Bi2 Cl2 Mg1 Mn1 S4 (C2/m, no. 12), V_S× center (4-fold site), 30-atom cell, from the pure elements / DFT-LDA (remark: not the ground state; doubtful: it includes the strain energy of another functional's geometry) / formation enthalpy 2.2 eV
Al6 Ni1 (R-3, no. 148) / r²SCAN / DOS within ~0.2 eV of E_F 0.363 states/eV per atom
Au3 Ba1 Tl3 (Pmmn, no. 59) / SevenNet-l3i5 (machine-learned potential) / formation enthalpy -0.3 eV atom⁻¹
Cr4 Ge1 Se8 (F-43m, no. 216), Se_Cr× center, 26-atom cell / r²SCAN / DOS within ~0.4 eV of E_F 0.145 states/eV per atom / spin polarization near the Fermi level 18.65 % / total spin moment per cell 20.2 μ_B / largest local magnetic moment (spin contribution) 2.993 μ_B
Al1 La1 Zn1 (Pnma, no. 62), (1 1 0) surface, 7.9 Å film / r²SCAN+SOC / electron work function 3.0 eV
In1 Ru4 Sc5 (P4/mmm, no. 123), (1 0 1) surface, 6.3 Å film / r²SCAN / electron work function 3.6 eV
K2TeBr4I2 (C2/m), (001) surface, 12.9 Å film / HSE / computed lowest direct bandgap 2.754 eV
Nb3 V8 Zr1 (P3m1, no. 156), Nb_V× center (site 1 of 4), 36-atom cell / r²SCAN / mean radial displacement of the defect's first coordination shell (positive outward) 0.062 Å / largest host-atom relaxation distance 0.073 Å
La2IrPd (Fm-3m), (110) surface, 7.6 Å film / r²SCAN (remark: doubtful) / DOS within ~0.2 eV of E_F 0.581 states/eV per atom
Ir4 Rh1 (I4/m, no. 87), (1 1 0) surface, 8.5 Å film / optB88-vdW / electron work function 5.3 eV
Au5 Cu6 Ni1 (Cmmm, no. 65), V_Au× center (site 1 of 3), 36-atom cell / N12 / DOS within ~0.4 eV of E_F 0.342 states/eV per atom
In2 Sc1 Se4 (R-3m, no. 166), atomically thin sheet, 1 layer / BEEF-vdW / formation enthalpy -0.8 eV atom⁻¹
monoclinic ZnWO4, Ga_W center, 25% Ga / B1WC / computed max. energy gap near E_F 2.128 eV / computed gap between the highest occupied and lowest unoccupied levels 0.000 eV / total spin moment per cell 3 μ_B / largest local magnetic moment (spin contribution) 0.738 μ_B
Ba1 Co1 La2 (P-3m1, no. 164) / MACE-MPA-0 (machine-learned potential) / Hill shear modulus 4.57 GPa / Hill Young's modulus E_H 12.76 GPa / elastic modulus C11 39.64 GPa / elastic modulus C12 20.14 GPa / elastic modulus C13 10.79 GPa / elastic modulus C33 27.27 GPa
Cl4 H1 Na5 (R-3m, no. 166), (11-20) surface, 7.8 Å film / PET-OMat-S+D3(BJ) (machine-learned potential) / surface energy σ 0.5 J/m^2
Mo1 Si4 Ti2 V4 W1 (Cm, no. 8) / r²SCAN / DOS within ~0.4 eV of E_F 0.666 states/eV per atom / Hill shear modulus 51.68 GPa / Hill Young's modulus E_H 142.1 GPa / E_mix (ref. TiV2WSi2 and TiV2MoSi2, both Amm2) 0.059 meV per atom / polycrystalline Poisson's ratio ν (Hill average) 0.375 / isotropic aggregate V_P 6.118 km/s
La5 P4 Sb1 (C2/m, no. 12), V_P× center (site 1 of 2), 30-atom cell, from the pure elements / r²SCAN+SOC (remark: doubtful: it includes the strain energy of another functional's geometry) / formation enthalpy 3.5 eV
B6 Ca1 Cr2 (Immm, no. 71), N_i× center, 27-atom cell / r²SCAN / largest host-atom relaxation distance 0.257 Å
Al8 Co3 Cu2 (Cmmm, no. 65), (1 1 0) surface, 13.1 Å film / GGA-PBEsol / electron work function 4.3 eV
Hf1 Zn1 Zr4 (P4/mmm, no. 123) / SOGGA / DOS within ~0.2 eV of E_F 1.327 states/eV per atom
ScTi4Ir5 (P4/mmm), (110) surface, 4.2 Å film / GGA-PBEsol / DOS within ~0.2 eV of E_F 0.848 states/eV per atom
Fr1 Po2 Y1 (P6_3/mmc, no. 194) / r²SCAN / lattice parameter a 4.653 Å / c 18.53 Å
Mo2 Nb6 Ta1 (C2/m, no. 12), (1 0 0) surface, 19.5 Å film / WC (remark: doubtful: it includes the strain energy of another functional's geometry) / surface energy σ 3.2 J/m^2
AlN (Fm-3m), Ag substituting for Al, 1 in 27 / HISS / computed max. energy gap near E_F 4.067 eV / computed gap between the highest occupied and lowest unoccupied levels 1.770 eV / total spin moment per cell 2 μ_B / largest local magnetic moment (spin contribution) 0.756 μ_B [lab value: undoped AlN (2H, P63mc): band gap = 6.2 eV (300 K)]
La3Al4Ge2 (C2/m), (010) surface, 6.5 Å film / HSE / DOS within ~0.2 eV of E_F 0.484 states/eV per atom
As2 Au1 Ge1 (I-42d, no. 122), V_Au× center, 32-atom cell / r²SCAN / DOS within ~0.4 eV of E_F 0.446 states/eV per atom
Ag1 Au1 S2 (P2_1/c, no. 14), V_S× center (site 1 of 2), 32-atom cell / GGA-PBEsol / computed max. energy gap near E_F 0.215 eV / computed gap between the highest occupied and lowest unoccupied levels 0.215 eV
F6 Re1 Sr1 (Fm-3m, no. 225) / SevenNet-0+D3(BJ) (machine-learned potential) / wavenumber of the lowest-lying optical phonon at the Brillouin zone centre (negative if imaginary) 39.16 cm^-1
Ba2TiTaO6 (Fm-3m), neutral Ta-on-Ti antisite, 40-atom cell / GGA-PBEsol (remark: doubtful) / DOS within ~0.4 eV of E_F 0.218 states/eV per atom
Li1 S1 Sb1 (P2_1/m, no. 11) / r²SCAN / formation enthalpy -0.8 eV atom⁻¹
Bi2 La1 O6 Sc1 (R3, no. 146), Cd_Bi center (site 2 of 2), 1 in 6 / HSE / computed max. energy gap near E_F 2.383 eV / computed gap between the highest occupied and lowest unoccupied levels 0.950 eV / total spin moment per cell 1 μ_B / largest local magnetic moment (spin contribution) 0.176 μ_B
Al8 Fe3 Ni1 Zr6 (P-1, no. 2), far pair / GGA-PBEsol (remark: not the ground state) / DOS within ~0.4 eV of E_F 0.874 states/eV per atom